substrate-free ZrO2 film with a thickness of 6 cation layers, cut parallel to the (010) plane of the polar Pca21 crystal, polar axis c, with 2 NH3 taken up on each face per 27 Å² cell
functional: r²SCAN+rVV10
remark: not checked against measurements
relative polar displacement (film center/bulk, along P_bulk): 105 %
mid-film cation–anion polar displacement (in-plane magnitude): 0.303 Å
out-of-plane polar displacement of cations relative to anions at the film centre (magnitude): 0.000 Å